Crystal, System, Method, Remark, Result
a-InGaZnO4 at a low density of 4.75 g/cm³, metal with a share of the trapped electrons at an O vacancy (charge 0), LAK ΔSCF on r²SCAN geometries, not checked against measurements; a learned potential made the glass; most sites include a lasting rearrangement of the glass, "mean Zn 2p core-level binding-energy shift over 7 Zn sites (relative to the Zn mean in the defect-free film) -0.06 eV; lowest Zn 2p chemical shift from the mean zinc binding energy in the defect-free film (7 sites where the atom is zinc) -0.78 eV; Zn 2p BE shift vs. the defect-free film's Zn mean (highest of 7 sites occupied by Zn) 0.48 eV; Zn 2p XPS BE shift variability between sites where the probed atom is Zn (1 SD, n = 7) 0.43 eV; ΔEB(Zn 2p) relative to the Zn average in the defect-free film (mean of the 4 sites coordinated to 2 O) 0.17 eV; ΔEB(Zn 2p) relative to the Zn average in the defect-free film (mean of the 3 sites coordinated to 3 O) -0.38 eV"
ionizing collision of an electron with a free OsOCl3 molecule producing OsOCl2 + Cl⁺ + 2e, -, r²SCAN-D4//ωB97X-D3(BJ), not checked against measurements, 0 K thermochemical limit for the reaction 15.91 eV